Calculated properties

r2SCAN+rVV10 predicts that a Pt2B (10-10) [P63/mmc]/aluminum diboride (0001) [P6/mmm] junction has a work per unit area to separate the interface into two free surfaces of 3.74 J/m², a d_min (film–substrate) of 2.10 Å and a work function difference (film minus the substrate) of 1.09 eV.